{"compound": "reaction Ti(N(CH3)2)3(Cp)* → Ti(cyclo[CCHCHCHCH])(N(CH3)2)3* + H* on N/Ti-terminated TiN(100)", "method": "RPBE//rev-vdW-DF2", "remark": "this method puts whole depositions too far uphill", "reaction energy (each species adsorbed separately) [eV]": 0.56}